Crystal & Symmetry & Theory & Result \\
\hline
SrCs₂P₂O₇ & C2/c, monoclinic & r²SCAN & electron effective mass 0.47 m₀ \\
Cr₅TiP₃ & P2₁/m, monoclinic & r²SCAN & formation energy per atom -0.52 eV/atom \\
Tl₂SHCl & P2₁/m, monoclinic & r2SCAN+rVV10 & EFG V_zz (H) 2.22 ×10²¹ V/m²; η_Q(H) 0.01; magnitude of the H quadrupole coupling constant 0.153 MHz; highest zero-field quadrupole resonance frequency of the H nuclei 0.115 MHz; EFG V_zz (S) 15.9 ×10²¹ V/m²; η_Q(S) 0.03 \\
Tb₂BaTe₄ & Pnma, orthorhombic & r2SCAN+rVV10 & electron effective mass 0.43 m₀ \\